compound, symmetry, functional, ΔH_f [eV/atom]
Li3Pd2Ga4, #164, r²SCAN, -0.5